{"compound": "SnGeSTe", "space_group": "Pm, monoclinic", "system": "uniaxial strain ∥ [010]: +3%, transverse dimensions constant", "method": "r²SCAN0", "calculated band gap [eV]": 1.7}
{"compound": "wurtzite zinc selenide", "system": "-1.5% axial strain in the [1-100] direction", "experiment": "unstrained ZnSe (wurtzite, P63mc): band gap = 2.8 eV (0 K, direct)", "method": "evGW0@r²SCAN", "calculated band gap [eV]": 2.7}
{"compound": "CuBaSeF", "space_group": "P4/nmm, tetragonal", "experiment": "band gap = 3.0 eV (P4/nmm, 298 K, bulk, undoped)", "method": "TASK", "calculated band gap [eV]": 2.3}
{"compound": "Al4Pt5Rh", "space_group": "P4/mmm, tetragonal", "method": "HSE", "calculated band gap [eV]": 0.0}
{"compound": "Rb3SbSeTe3", "space_group": "R3m, rhombohedral", "method": "DD-PBE0", "calculated band gap [eV]": 1.8}
{"compound": "CrB-type zirconium monosilicide", "system": "-3% axial strain in the [001] direction", "experiment": "unstrained ZrSi (B27, Pnma): band gap = 0 eV (metallic, no gap)", "method": "HISS", "calculated band gap [eV]": 0.0}
{"compound": "Ba6K3SbP2O3", "space_group": "C2/m, monoclinic", "method": "HSE", "calculated band gap [eV]": 1.1}
{"compound": "6R-tantalum disulfide", "space_group": "R3m, rhombohedral", "system": "-4.5% biaxial strain parallel to (0001)", "method": "r²SCAN+rVV10", "calculated band gap [eV]": 0.0}
{"compound": "In2GaSb3", "space_group": "C2/c", "method": "HSE", "calculated band gap [eV]": 0.0}
{"compound": "Ag4SiGeS6", "space_group": "P1, triclinic", "method": "HSE", "calculated band gap [eV]": 2.0}
{"compound": "GaInSc2N4", "space_group": "Ima2, orthorhombic", "system": "at 7.5 gigapascals", "method": "DFT-LDA", "calculated band gap [eV]": 2.1}
{"compound": "NiHf2Si2", "space_group": "C2/m, monoclinic", "system": "+1.2% biaxial strain parallel to (001)", "method": "HSE", "calculated band gap [eV]": 0.0}